Computed values

one-shot HSE06 on r2SCAN+rVV10 orbitals and geometries gives a freestanding (011)-oriented monoclinic HfO2 (P21/c) thin film with a thickness of 8 cation layers (2×1 cell, bare) (remark: this method missed its lab check; the k-mesh can miss a band edge) an ionisation energy (from the bulk band edge, mean of both faces) of 7.10 eV. one-shot HSE06 on r2SCAN+rVV10 orbitals and geometries gives a free-standing (100) film of 6 cation layers cut from monoclinic (P21/c) Hf0.5Zr0.5O2 (Hf and Zr in alternate planes, with 4 H2O taken up on each face per 27 Å² cell) (remark: this method missed its lab check; some molecules are loosely bound and turn easily; sensitive to the arrangement of H; the k-mesh can miss a band edge) an ionisation energy (from the bulk band edge, face with the higher vacuum level) of 8.50 eV and an ionisation energy (from the bulk band edge, face with the lower vacuum level) of 8.41 eV. r2SCAN+rVV10 predicts that a freestanding (100)-oriented monoclinic ZrO2 (P21/c) thin film with a thickness of 6 cation layers (in-plane lattice relaxed, with areas as cut, bare) (remark: the same calculation in HSE06 missed its lab check; the k-mesh can miss a band edge) has an ionisation energy (from the bulk band edge, mean of both faces) of 7.79 eV.